Simulation summary

Compound  System  Method  Remark  Reaction energy from separated reactants to product [eV]
bare a-InGaZnO4  etch step F2(g) → F (on 1 O) + F (on 2 Zn) (F2 breaking its F-F bond), lateral cell size: 1.16 nm²  r2SCAN+rVV10  not checked against measurements; a lower product lies off this path; one patch of a glass that a learned potential made  -2.69